Simulation summary

| Compound | System | Method | Remark | Result |
|---|---|---|---|---|
| hydrogen-covered (000-1) surface of 4H-SiC | neutral S atom on C's site, 0.98 nm² surface cell | rev-vdW-DF2//r2SCAN+rVV10 | r2SCAN+rVV10 missed its lab check; other bonds change too; the dopant has lost some of that site's bonds | segregation energy from the fifth atomic layer to the top atomic layer (negative if favourable) -1.78 eV |
| clean GaN (11-20) facet | neutral Mg atom on Ga's site, surface cell area 1.14 nm² | HSE06-D3(BJ)//r2SCAN+rVV10 | r2SCAN+rVV10 missed its lab check; its electronic state is in doubt; may include the trapping of the dopant's carrier | segregation energy from the fifth atomic layer to the top atomic layer (negative if favourable) -1.13 eV; segregation energy from the fifth atomic layer to the second atomic layer (negative if favourable) -0.58 eV; energy change on moving the solute from the fifth to the third atomic layer (negative if favourable) -0.14 eV; segregation energy from the fifth atomic layer to the fourth atomic layer (negative if favourable) -0.05 eV |
| hydrogen-covered 4H-SiC(0001) | neutral P atom on Si's site, surface cell area 0.98 nm² | HSE06-D3(BJ)//r2SCAN+rVV10 | r2SCAN+rVV10 missed its lab check; its electronic state is in doubt | segregation energy from the fifth atomic layer to the top atomic layer (negative if favourable) -0.22 eV; energy change on moving the solute from the fifth to the third atomic layer (negative if favourable) -0.02 eV; segregation energy from the fifth atomic layer to the top atomic layer, with that site's H gone to the gas as ½ H2 (negative if favourable) -1.23 eV |
| hydrogen-covered 4H-SiC(11-20) | neutral B atom on C's site, surface cell area 1.07 nm² | rev-vdW-DF2//r2SCAN+rVV10 | r2SCAN+rVV10 missed its lab check | segregation energy from the fifth atomic layer to the top atomic layer (negative if favourable) -0.17 eV; segregation energy from the fifth atomic layer to the second atomic layer (negative if favourable) -0.01 eV; energy change on moving the solute from the fifth to the third atomic layer (negative if favourable) 0.00 eV; segregation energy from the fifth atomic layer to the fourth atomic layer (negative if favourable) -0.01 eV; segregation energy from the fifth atomic layer to the top atomic layer, with that site's H gone to the gas as ½ H2 (negative if favourable) 0.27 eV |
| clean GaN(11-20) | neutral In atom on Ga's site, 1.14 nm² cell | ωB97M-V//r2SCAN+rVV10 | r2SCAN+rVV10 missed its lab check | segregation energy from the fifth atomic layer to the top atomic layer (negative if favourable) -0.19 eV; segregation energy from the fifth atomic layer to the second atomic layer (negative if favourable) -0.03 eV; energy change on moving the solute from the fifth to the third atomic layer (negative if favourable) -0.07 eV; segregation energy from the fifth atomic layer to the fourth atomic layer (negative if favourable) 0.03 eV |
| clean (11-20) AlN | neutral Ga atom on Al's site, 1.07 nm² surface cell | rev-vdW-DF2//r2SCAN+rVV10 | r2SCAN+rVV10 missed its lab check | segregation energy from the fifth atomic layer to the top atomic layer (negative if favourable) -0.34 eV; segregation energy from the fifth atomic layer to the second atomic layer (negative if favourable) 0.03 eV; segregation energy from the fifth atomic layer to the third atomic layer (negative if favourable) -0.03 eV; segregation energy from the fifth atomic layer to the fourth atomic layer (negative if favourable) 0.00 eV |